Simulation summary

At the r2SCAN level, IrAl3 (#166) (-0.8% uniaxial strain along [1-100]) shows a ⟨ε⊥⟩ of 0.162 %.
According to PBE, wurtzite AlP (#186) (+2% uniaxial strain along [1-100]) has a ⟨ε⊥⟩ of -0.483 %.